First-principles data

Formula, Symmetry, System, Method, Remark, Result
Na2Li4MnCl8, I4/mmm, -, r2SCAN+rVV10, -, net magnetic moment 0.33 μB per atom
trigonal GeBi₄Te₇, "P-3m1, No. 164", "I-for-Te substitution (site 2 of 4), substitution level 1/21", rev-vdW-DF2, doubtful, lattice constant c 23.83 Å; change in volume per atom 1.161 %